Calculated properties

clean W(110) compared with amorphous SiO2 with an OH density of 4.1 nm⁻², initial uptake of (cyclopentadienyl)tris(dimethylamido)hafnium after the inhibitor N,N-dimethylaniline (100 Pa; a full layer wherever it stays), precursor pressure of 10 Pa by transition-state theory on optB88-vdW//r2SCAN+rVV10 (no better than guessing on published processes) (remark: r2SCAN+rVV10 missed its lab check on sticking probabilities; first steps on ideal surfaces, not a film's selectivity; one patch of a glass that a learned potential made; the slab has a lower form; this approach missed its lab check on selectivity; uptake on W(110) is rough) => log10 of the uptake rate on W(110) over that on SiO2 (150 °C) -17.5, log10 of the uptake rate on W(110) over that on SiO2 (250 °C) -16.3, log10 of the uptake rate on W(110) over that on SiO2 (350 °C) -15.4